Simulation summary

Compound  Space group  Case  Functional  Surface energy γ [J/m^2]
Cu2CoSc3  Cmmm  (010)-oriented surface, 20.2 Å thick film  DFT (PBEsol)  1.37